| compound | case | method | remark | desorption energy (E_des) of the etch product [eV] |
|---|---|---|---|---|
| α-AlF3(01-12), five-coordinated site | reaction Al(C2H5)* + 2 F* → Al vacancy + AlF2(C2H5)(g) at a top Al atom (originally bonded to 5 F), 1.92 nm² cell | ωB97M-V//r2SCAN+rVV10 | not checked against measurements; a state may be metastable | 4.70 |
| amorphous Al2O3 with 7.2 F/nm² | reaction Al(hfac)2* + F* → Al vacancy + AlF(hfac)2(g) at a top Al atom (originally bonded to 2 O and 2 F), 1.11 nm² cell | ωB97M-V//r2SCAN+rVV10 | not checked against measurements; a state may be metastable; crowded by its periodic images; one patch of a glass that a learned potential made; the surface is metastable, as it has a lower form | 2.92 |
| chlorinated monoclinic HfO2(-111), with 9.2 Cl per nm² | reaction Hf(OCH3)* + 3 Cl* → Hf vacancy + HfCl3(OCH3)(g) at a top Hf atom (originally bonded to 4 O and 3 Cl), 1.31 nm² cell | RPBE//r2SCAN+rVV10 | not checked against measurements; includes the strain of a crowded layer; may include a rearrangement of the surface | -2.13 |
| β-phase ZrF4(100) with a single added ZrF4 unit | reaction Zr(hfac)3* + F* → ZrF(hfac)3(g) at the added Zr atom (originally bonded to 6 F), 1.54 nm² cell | ωB97M-V//r2SCAN+rVV10 | not checked against measurements; crowded by its periodic images | 2.81 |